Simulation summary

* Sm3Y2Pt2Pb (P-42m): DFT-r2SCAN (remark: 4f moments left out) net magnetic moment μ 0.0 Bohr magnetons per atom
* Ni7RhAs7Se8S (P1): OFR2 net magnetic moment μ 0.0 Bohr magnetons per atom
* Rb2Ag17 (Fmmm): r²SCAN+rVV10 net magnetic moment μ 0.0 Bohr magnetons per atom
* Ac3InO (Pm-3m): revTPSS net magnetic moment μ 0.0 Bohr magnetons per atom
* ordered TaTe0.25S1.75 (P3m1): r²SCAN+rVV10 net magnetic moment μ 0.0 Bohr magnetons per atom
* KS6 (C2): r²SCAN+rVV10 net magnetic moment μ 0.0 Bohr magnetons per atom
* Be9(SeO5)(SeO4)8 (P1): DFT-HSE06 net magnetic moment μ 0.0 Bohr magnetons per atom
* Hf3B4Bi (P-6m2): DFT-r2SCAN net magnetic moment μ 0.0 Bohr magnetons per atom